DFT-HSE06 gives MgZnAsO₄F (C2/c, No. 15) a mean Zn-site bond distance (CN = 7) of 2.391 Å.
DFT-HSE06 predicts that ordered ZnAlSi₀.₅Ge₀.₅O₄F (C2, No. 5) has a mean Zn-site bond distance (CN = 7) of 2.374 Å.